DFT results

Crystal & Symmetry & System & Method & Remark & Result \\
\hline
Pd$_5$Zn & P-62m, #189 & (10-10) surface plane, 8.2-Å-thick slab & HSE06 hybrid DFT & - & computed electronic band gap 0.00 eV \\
beta-indium monoselenide & - & Sr substitutional on In, site fraction 1/16 & DFT-LDA & doubtful: it includes the strain energy of another functional's geometry & ΔE$_{sub}$ -0.50 eV \\